## wurtzite aluminium nitride [P6₃mc], complex formed by a hafnium substitutional on aluminum and an yttrium substitutional on aluminum, charge 0, spin 1/2, about C1 symmetry, nucleus: Al with 4 N at 1.85 to 1.92 Å, 3.07 Å from the atom with the most spin
PBEsol on HSE06 geometries results
remark: the isotropic part lacks core polarization
²⁷Al isotropic hyperfine coupling constant: 17.5 MHz
²⁷Al anisotropic hyperfine constant b (A∥ = a + 2b): 5.33 MHz